We ran HSE06 + spin-orbit coupling on free holes in AgMgO₄V (space group Pnma) and found that its Seebeck coefficient S at T = 300 K and doping concentration 1e+18 cm⁻³ is 756 μV K⁻¹, its Seebeck coefficient S at T = 300 K and doping concentration 1e+19 cm⁻³ is 558 μV K⁻¹, its Seebeck coefficient S at T = 300 K and doping concentration 1e+20 cm⁻³ is 361 μV K⁻¹ and its Seebeck coefficient S at T = 300 K and doping concentration 1e+21 cm⁻³ is 172 μV K⁻¹.
When Ce₃CuGeS₇ (space group P6₃) (temperature: 600 K) is calculated with DFT-r2SCAN, the median heat-carrier MFP is 24 nm, the median group velocity of heat-carrying phonons is 2.4 km s⁻¹ and the median τ_ph (heat carriers) is 8.1 ps.
When BaCuTe₃Y (space group Cmcm) is calculated with HSE06 + spin-orbit coupling, the intrinsic σ/τ along the a axis at 600 K is 0.00073 ×10¹⁸ per Ω m s, the intrinsic σ/τ along the a axis at 900 K is 0.025 ×10¹⁸ per Ω m s, the undoped electrical conductivity over relaxation time along the b axis at 600 K is 0.00031 ×10¹⁸ per Ω m s, the undoped electrical conductivity over relaxation time along the b axis at 900 K is 0.011 ×10¹⁸ per Ω m s, the undoped electrical conductivity over relaxation time along the c axis at 600 K is 0.00039 ×10¹⁸ per Ω m s and the undoped electrical conductivity over relaxation time along the c axis at 900 K is 0.013 ×10¹⁸ per Ω m s.
We ran DFT-r2SCAN on IrO₆PdSr (space group P-31c) (temperature: 300 K) and found that its lattice thermal conductivity along the a axis within a single 100 nm grain is 5.6 W m⁻¹ K⁻¹, its phonon thermal conductivity in the b direction inside one 100 nm grain is 5.6 W m⁻¹ K⁻¹ and its κ_L ∥ c (within one 100 nm grain) is 2.3 W m⁻¹ K⁻¹.
We ran DFT-r2SCAN on Ca₁₀F₂O₂₄P₃V₃ (space group P-6) and found that its ω_max is 1120 cm⁻¹, its ⟨ω_ph⟩ is 400 cm⁻¹, its θ_D (from mean phonon frequency) is 768 K, its widest phononic band gap is 218 cm⁻¹, its zero-point vibrational energy (ZPVE) is 74.4 meV per atom and its constant-volume specific heat capacity at 298 K is 0.716 J/g·K.
When AgP₂ (space group P2₁/c) (temperature: 300 K) is calculated with DFT-r2SCAN, the phonon frequency below which 50% of the heat is carried for a grain size of 100 nm is 43 cm⁻¹ and the phonon frequency below which 90% of the heat is carried for a grain size of 100 nm is 254 cm⁻¹.
When C₁₀H₈MnN₆O₄S₂ (space group P-1) is calculated with r²SCAN+rVV10, the ω_max is 3235 cm⁻¹, the highest long-wavelength LO phonon frequency ω_LO is 3233 cm⁻¹, the ⟨ω_ph⟩ is 924 cm⁻¹, the θ_D (from mean phonon frequency) is 1773 K, the widest phononic band gap is 1081 cm⁻¹ and the zero-point vibrational energy (ZPVE) is 171.9 meV per atom.
When free holes in ordered HgSe₀.₈S₀.₂ (space group R3m) is calculated with r²SCAN + spin-orbit coupling (remark: The undoped crystal's own electrons and holes change the coefficient by 10 μV/K or more up to 10¹⁹ per cm³ at 300 K, up to 10²⁰ at 600 K and up to 10²⁰ at 900 K, and the second set's often at heavier doping and lower temperature too. Those values, of which some even have their sign reversed, hang on the overlap, and on giving electrons and holes the same relaxation time. r2SCAN can close a real gap. HSE06 gives these bands no gap), the Seebeck coefficient S at T = 300 K and doping concentration 1e+18 cm⁻³ is -56 μV K⁻¹, the Seebeck coefficient S at T = 300 K and doping concentration 1e+19 cm⁻³ is 54 μV K⁻¹, the Seebeck coefficient S at T = 300 K and doping concentration 1e+20 cm⁻³ is 104 μV K⁻¹ and the Seebeck coefficient S at T = 300 K and doping concentration 1e+21 cm⁻³ is 50 μV K⁻¹.
We ran DFT-r2SCAN on CaZn7O8 (space group P3m1) and found that its vibrational Helmholtz free energy at 50 K is 58 meV per atom, its vibrational Helmholtz free energy at 100 K is 56 meV per atom, its vibrational Helmholtz free energy at 200 K is 45 meV per atom, its vibrational Helmholtz free energy at 298 K is 26 meV per atom, its vibrational Helmholtz free energy at 600 K is -70 meV per atom and its vibrational Helmholtz free energy at 1000 K is -254 meV per atom.
When holes in RbAlAs2O7 (space group P-1) is calculated with r²SCAN + spin-orbit coupling (remark: The holes are so heavy that they may hop rather than move in bands, which the calculation assumes), the Seebeck coefficient S at T = 900 K and doping concentration 1e+18 cm⁻³ is 792 μV K⁻¹, the Seebeck coefficient S at T = 900 K and doping concentration 1e+19 cm⁻³ is 594 μV K⁻¹, the Seebeck coefficient S at T = 900 K and doping concentration 1e+20 cm⁻³ is 395 μV K⁻¹ and the Seebeck coefficient S at T = 900 K and doping concentration 1e+21 cm⁻³ is 194 μV K⁻¹.
We ran r²SCAN+U on CrNbO₄ (space group C2/m) (temperature: 300 K) and found that its upper cut-off frequency enclosing 50% of the integrated spectral thermal conductivity κ(ω) is 79 cm⁻¹ and its upper cut-off frequency enclosing 90% of the integrated spectral thermal conductivity κ(ω) is 252 cm⁻¹.
We ran DFT-r2SCAN on sodalite-type Al₆O₁₂SSr₄ and found that its vibrational Helmholtz free energy at 50 K is 75 meV per atom, its vibrational Helmholtz free energy at 100 K is 73 meV per atom, its vibrational Helmholtz free energy at 200 K is 62 meV per atom, its vibrational Helmholtz free energy at 298 K is 44 meV per atom, its vibrational Helmholtz free energy at 600 K is -43 meV per atom and its vibrational Helmholtz free energy at 1000 K is -214 meV per atom.